First-principles data

Q: What does r2SCAN+D3(BJ) give for Zr substituting for Y in YCu2BiO2Se2 (P4mm) (1 in 4)?
A: The substitution energy is 2.29 eV.

Q: What does r²SCAN give for a neutral Ir-on-Si antisite (next to 1 Ir, 7 Ru and 6 Si) in Ru7IrSi8 (Fmmm) (32-atom cell, from the pure elements)?
A: The defect formation energy is 2.72 eV.